Calculated properties

| compound | theory | remark | result |
|---|---|---|---|
| rhombohedral RbNdO2(0001) covered by hexagonal Ho(0001) | r2SCAN+rVV10 | this method failed a lab check: work of separation | ideal work of separation 0.24 J m-2 |
| tetragonal Ni3P(110) covered by bcc Cr(100) | r2SCAN+rVV10 | - | ideal work of separation 3.61 J m-2; shortest nearest-neighbor distance across the interface 2.37 Å; contact potential difference Φ(Cr) − Φ(Ni3P) -1.07 eV |
| monoclinic Y2GeO5(10-1) covered by monoclinic Ga2O3(100) | r2SCAN+rVV10 | - | ideal work of separation 0.83 J m-2; shortest nearest-neighbor distance across the interface 1.95 Å; interfacial dipole 0.03 eV |
| rhombohedral RbTmO2(0001) covered by cubic SrSe(100) | r2SCAN+rVV10 | - | ideal work of separation 0.15 J m-2; shortest nearest-neighbor distance across the interface 3.73 Å; interfacial dipole 0.40 eV |
| TiN(001)–S-terminated Ti2SC(0001) (211 MAX type) interface | r2SCAN+rVV10 | - | ideal work of separation 1.73 J m-2; adhesion energy W_ad (capped at twice the metal's surface energy) 1.73 J m-2; equilibrium contact angle 92 °; interfacial spacing d 2.51 Å |
| orthorhombic CaBr2(100) covered by monoclinic LuTaO4(11-1) | r2SCAN+rVV10 | - | ideal work of separation 0.44 J m-2; shortest nearest-neighbor distance across the interface 2.28 Å; interfacial dipole -1.24 eV |
| rhombohedral ZrCl2(0001) covered by cubic MgAl2O4(111) | r2SCAN+rVV10 | - | ideal work of separation 0.51 J m-2; shortest nearest-neighbor distance across the interface 2.32 Å; interfacial dipole 0.53 eV |
| cubic BaSnO3(100) covered by tetragonal Pt3Ge(101) | r2SCAN+rVV10 | this method failed a lab check: work of separation | ideal work of separation 1.75 J m-2 |
| Al3Sc(111) on KBr(001) (rock salt structure) | r2SCAN+rVV10 | this method failed a lab check: a work of adhesion's change between two substrates | ideal work of separation 0.37 J m-2; adhesion energy W_ad (capped at twice the metal's surface energy) 0.37 J m-2; equilibrium contact angle 139 ° |
| Pa-3 PdAs2(111) on P-421m AgYTe2(101) | r2SCAN+rVV10 | this method failed a lab check: work of separation | ideal work of separation 1.17 J m-2 |
| Hf(0001)–LiCl(001) (rock salt type) interface | r2SCAN+rVV10 | this method failed a lab check: a work of adhesion's change between two substrates | ideal work of separation 0.44 J m-2; adhesion energy W_ad (capped at twice the metal's surface energy) 0.44 J m-2; equilibrium contact angle 143 ° |
| Sb(0001) on Y2Si2O7(110) (thortveitite structure) | r2SCAN+rVV10 | this method failed a lab check: a work of adhesion's change between two substrates | ideal work of separation 0.32 J m-2; adhesion energy W_ad (capped at twice the metal's surface energy) 0.32 J m-2; equilibrium contact angle 87 ° |